| formula | system | functional | remark | result |
|---|---|---|---|---|
| β-Si3N4(0001) with 6.0 NH2 and 6.0 NH per nm² | band of the symmetric Si-Cl stretch of Cl bonded to Si (mixed with the skeletal bend at SiH bonded to two Cl and N; one mode per cell) at the reacting site after the step N-H* + SiHCl3 → N-SiHCl2* + HCl, 1.5 nm² cell | PBEsol | not checked against measurements; the product may have lower forms; less sure, as it couples to atoms that were held; rough, from few k-points | IR intensity per cell summed over both in-plane directions 27 km/mol |
| SiO₂(101) (α-cristobalite, 4.9 single silanols/nm²) | band of the O-H stretch of hydrogen-bonded OH bonded to Si (mixed with the O-H stretch of hydrogen-bonded OH bonded to Ge; the lower in wavenumber of 2 such; one mode per cell) at the reacting site before the step Ge-O-H* + Hf(NMe2)4 → Ge-O-Hf(NMe2)3* + HNMe2 (earlier: GeCl4 binds at O-H and loses Cl as HCl, then H2O replaces the grafted group's Cl with OH, releasing HCl (three times)), simulation cell of 1.6 nm² | PBEsol | not checked against measurements; rough, from few k-points | IR intensity per cell summed over both in-plane directions 1600 km/mol |
| bare buckled-dimer Si(100)-p(2×2) surface | band of the rock of CH3 bonded to Si (mixed with the antisymmetric Si-C stretch of CH3 bonded to Si; the 2nd highest in wavenumber of 3 such; one mode per cell) at the reacting site after the step SiMe3Cl → SiMe3* + Cl*, simulation cell of 1.2 nm² | rev-vdW-DF2 | not checked against measurements; the product may have lower forms | IR intensity per cell with the field normal to the surface 0.8 km/mol |
| (3 OH + H₂O)/AlN(0001) with one adsorbate atop every surface Al | band of the O-H stretch of weakly hydrogen-bonded OH bonded to Al (the lower in wavenumber of 2 such; 6 modes per cell), simulation cell of 1.0 nm² | r2SCAN+rVV10 | not checked against measurements; the slab has an unscreened polarization field; noisy force constants | IR intensity per cell with the field normal to the surface 48 km/mol |
| bare Ru(0001) surface | band of the C-H stretch of CH3 bonded to N (the 6th highest in wavenumber of 7 such; 4 modes per cell) at the reacting site after the step Ta(NMe2)5 → Ta(NMe2)4* + NMe2*, simulation cell of 1.0 nm² | PBEsol | not checked against measurements; another conformer than in r2SCAN+rVV10; the product may have lower forms | IR intensity per cell with the field normal to the surface 1.1 km/mol |
| amorphous InGaZnO₄ slab bearing 6.9 OH per square nanometer of surface | band of the O-H stretch of OH bonded to Ga and In (one mode per cell) at the reacting site before the step O-H* + O-HfCl3* → (O)2HfCl2* + HCl (earlier: HfCl4 binds at O-H and loses Cl as HCl), simulation cell of 1.2 nm² | PBEsol | not checked against measurements; one small patch, and a learned potential made the glass; rough, from few k-points | IR intensity per cell summed over both in-plane directions 17 km/mol |
| bare monoclinic ZrO2(-111) | band of the Hf-O stretch of O bonded to Hf and two Zr (mixed with the skeletal bend at Zr bonded to seven O; one mode per cell) at the reacting site after the step HfCl4 → HfCl3* + Cl*, 1.3 nm² cell | r2SCAN+rVV10 | not checked against measurements; the product may have lower forms | IR intensity per cell with the field normal to the surface 110 km/mol |
| bare Ir(111) | band of the in-plane vibration of H bonded to three Ir (the highest in wavenumber of 3 such; 2 modes per cell) at the reacting site after the step SiH3* → SiH2* + H* (earlier: SiH4 dissociates at its bond to H), 1.0 nm² cell | r2SCAN+rVV10 | not checked against measurements; one H had left the Si atom beforehand, which the equation doesn't show; the product may have lower forms | IR intensity per cell with the field normal to the surface 1.2 km/mol |
| bare Mo(110) surface | band of the antisymmetric deformation of CH3 bonded to Al (mixed with the antisymmetric deformation of CH3 bonded to Al and Mo; 2 modes per cell) at the reacting site after the step AlMe3 → AlMe2* + Me*, simulation cell of 1.1 nm² | r2SCAN+rVV10 | not checked against measurements; the product may have lower forms | IR intensity per cell with the field normal to the surface 2.0 km/mol |